Q: What does r2SCAN+rVV10 give for Zn substituting for Cr in Na3CrH6 (R-3) (1 in 7)?
A: The M_tot per cell is 19 μB and the maximum site-projected spin moment is 2.280 μB.